Calculated properties

[DFT-PBEsol] Sr2HgF6 in Immm: cell volume per atom = 15.3 Å³/atom